First-principles data

We ran r2SCAN meta-GGA on rhombohedral Na5Ga2 (R-3m) and found that its theoretical Eg is 0.0 eV.
When Sn3Pb5O12 (P1) is calculated with mTASK, the theoretical Eg is 1.5 eV.
We ran RS-DDH+SOC on monoclinic Ba2SrPbSe4 (P2/m) and found that its theoretical Eg is 2.7 eV.
When Al4P3As (Amm2) is calculated with PBE0, the theoretical Eg is 2.7 eV.
When orthorhombic InSn2 (Fmmm) is calculated with r2SCAN meta-GGA, the theoretical Eg is 0.0 eV.
When monoclinic ordered Cs1.5Rb0.5PdTe2 (C2) (external pressure of 1 GPa) is calculated with revPBE0, the theoretical Eg is 1.9 eV.
We ran DFT-LDA on rhombohedral RbBiSTe (R3m) (lattice parameters set to CsBiSTe values) and found that its theoretical Eg is 1.3 eV.
When tetragonal ordered ScMoSn0.75Ge0.25 (I4mm) (lattice parameters set to Sc4Nb4Sn3Ge values) is calculated with HSE06 hybrid DFT, the theoretical Eg is 0.0 eV.
When BeZn2Te3 (Cc) is calculated with HISS, the theoretical Eg is 3.1 eV.
When rhombohedral ZnPS3 (R-3) is calculated with DFT-LDA, the theoretical Eg is 2.0 eV. Experiment gives ZnPS3 (C2/m) an optical gap of 3.4 eV.
We ran HSE06 hybrid DFT on orthorhombic PbZnS2 (Pmn21) (external pressure of 2 GPa) and found that its theoretical Eg is 0.9 eV.
When rhombohedral Sr2OS (R-3m) is calculated with HSE06 hybrid DFT, the theoretical Eg is 3.5 eV.